DFT (r2SCAN) predicts that Sc3SbSe2 in Immm (at 0.5 GPa) has a lowest zone-centre optic mode frequency (negative when imaginary) of 76.98 cm⁻¹. DFT (PBEsol) gives chalcostibite CuSbS2 in Pnma (-1.6% biaxial strain in the (001) plane) a lowest zone-centre optic mode frequency (negative when imaginary) of 30.07 cm⁻¹. DFT (r2SCAN) gives Mg3Hg2Te5 in R3m (at p = 4 GPa) a lowest zone-centre optic mode frequency (negative when imaginary) of 12.96 cm⁻¹. hybrid DFT (HSE06) gives Mn2InSn in P4/mmm (remark: not the ground state; doubtful) a lowest zone-centre optic mode frequency (negative when imaginary) of 53.36 cm⁻¹. DFT (r2SCAN) gives CdIn2GeSbAs3 in Cm (-1.5% uniaxial strain along [010]) a lowest zone-centre optic mode frequency (negative when imaginary) of 45.13 cm⁻¹. DFT (r2SCAN) predicts that HgZnSe2 in Pmc21 (using the HgCdSe2 cell parameters) has a lowest zone-centre optic mode frequency (negative when imaginary) of 24.96 cm⁻¹. DFT (LDA) predicts that chalcopyrite MgSiAs2 ((001) in-plane biaxial strain of -3%) has a lowest zone-centre optic mode frequency (negative when imaginary) of 65.20 cm⁻¹. DFT (r2SCAN) gives Cd2Zn3O5 in Cm (+2.4% strain along the [100] axis, no transverse cell relaxation) a lowest zone-centre optic mode frequency (negative when imaginary) of 59.91 cm⁻¹. DFT (PBEsol) predicts that In4Al3As2Sb5 in R3m (+3% strain along the [0001] axis, no transverse cell relaxation) has a lowest zone-centre optic mode frequency (negative when imaginary) of 22.97 cm⁻¹. DFT (PBEsol) gives Na2BaO2 in P-3m1 a lowest zone-centre optic mode frequency (negative when imaginary) of 102.2 cm⁻¹, a mean phonon thermal conductivity κ_ph at a temperature of 300 K of 2.809 W/mK, a lattice thermal conductivity κ_⊥ (normal to c) at 300 K of 3.055 W/mK, a κ_ph ∥ c at 300 K of 2.317 W/mK, a direction-averaged lattice contribution to the thermal conductivity at 300 K with every element isotopically pure of 2.813 W/mK and a direction-averaged optical dielectric constant of 3.646. DFT (PBEsol) gives Heusler HfPd2Sn in Fm-3m a lowest zone-centre optic mode frequency (negative when imaginary) of 90.50 cm⁻¹. MACE-MPA-0 (machine-learned potential) predicts that Pb2Sn2HgS5 in Cm has a lowest zone-centre optic mode frequency (negative when imaginary) of 25.33 cm⁻¹. PET-OMat-S (machine-learned potential) predicts that PtSi4C4Sn in P3m1 has a lowest zone-centre optic mode frequency (negative when imaginary) of 50.97 cm⁻¹. MACE-MPA-0+D3(BJ) (machine-learned potential) predicts that Mo3S3Se2Te in Cm has a lowest zone-centre optic mode frequency (negative when imaginary) of 96.37 cm⁻¹. DFT (LDA) predicts that WZ GaAs ((11-20) in-plane biaxial strain of -3%) has a lowest zone-centre optic mode frequency (negative when imaginary) of 45.38 cm⁻¹. DFT (r2SCAN) gives Li2TlI3 in P-4m2 (at p = 4 GPa) a lowest zone-centre optic mode frequency (negative when imaginary) of 24.30 cm⁻¹, a direction-averaged optical dielectric constant of 4.442, a n_∞ (orientational average) of 2.108 and an optical birefringence (extraordinary minus ordinary) of -0.083. DFT (PBEsol) predicts that In2PdNi in P4/mmm has a lowest zone-centre optic mode frequency (negative when imaginary) of 44.34 cm⁻¹. DFT (PBEsol) gives CsCuTe in P63/mmc a lowest zone-centre optic mode frequency (negative when imaginary) of 31.19 cm⁻¹. hybrid DFT (HSE06) gives NaLiBe2Sb2 in P-3m1 (+3.6% strain along the [11-20] axis, no transverse cell relaxation) a lowest zone-centre optic mode frequency (negative when imaginary) of 50.40 cm⁻¹. DFT (PBEsol) gives CaYTiPt2 in I-4m2 a lowest zone-centre optic mode frequency (negative when imaginary) of 73.54 cm⁻¹, a phonon-limited basal-plane resistivity at 300 K of 58.05 uOhm cm, a c-axis electron-phonon resistivity at 300 K of 65.73 uOhm cm, a λ_ep of 0.390 and an electronic mean free path at T = 300 K of 3.625 nm. DFT (r2SCAN) predicts that HfTiGe4 in Amm2 has a lowest zone-centre optic mode frequency (negative when imaginary) of 91.10 cm⁻¹. DFT (PBEsol) gives VSiSb in P4/nmm a lowest zone-centre optic mode frequency (negative when imaginary) of 128.1 cm⁻¹. BLYP gives CuO in P42/mmc a lowest zone-centre optic mode frequency (negative when imaginary) of 175.7 cm⁻¹. DFT (PBEsol) predicts that In2SnI4 in C2/m has a lowest zone-centre optic mode frequency (negative when imaginary) of 29.68 cm⁻¹, a direction-averaged optical dielectric constant of 6.957 and a n_∞ (orientational average) of 2.638. DFT (r2SCAN) predicts that CdSn2As2 in R-3m (applied [11-20]–[1-100] shear of +1.5%) has a lowest zone-centre optic mode frequency (negative when imaginary) of 60.09 cm⁻¹. PET-OMAD-S (machine-learned potential) gives Nb5TaSn2 in P-4m2 a lowest zone-centre optic mode frequency (negative when imaginary) of 82.48 cm⁻¹. MACE-MPA-0 (machine-learned potential) gives MgCd2Zn3Te6 in P3m1 a lowest zone-centre optic mode frequency (negative when imaginary) of 19.85 cm⁻¹. rev-vdW-DF2 gives MgTe in R-3m (-1% [11-20] uniaxial strain) a lowest zone-centre optic mode frequency (negative when imaginary) of 59.70 cm⁻¹, a mean phonon thermal conductivity κ_ph at a temperature of 300 K of 5.412 W/mK, a lattice thermal conductivity κ_⊥ (normal to c) at 300 K of 7.400 W/mK, a κ_ph ∥ c at 300 K of 1.436 W/mK and a direction-averaged lattice contribution to the thermal conductivity at 300 K with every element isotopically pure of 5.548 W/mK. DFT (LDA) gives MgCd2PbSSe3 in Pm a lowest zone-centre optic mode frequency (negative when imaginary) of 24.95 cm⁻¹. GAM gives Ba4P2ClBr in P2/m a lowest zone-centre optic mode frequency (negative when imaginary) of 53.60 cm⁻¹, a direction-averaged optical dielectric constant of 5.135 and a n_∞ (orientational average) of 2.266. MACE-MPA-0 (machine-learned potential) gives NaSnH in P21/m a lowest zone-centre optic mode frequency (negative when imaginary) of 78.68 cm⁻¹. DFT (r2SCAN) predicts that Ag2CdSnS2Se2 in Fmm2 has a lowest zone-centre optic mode frequency (negative when imaginary) of 28.56 cm⁻¹.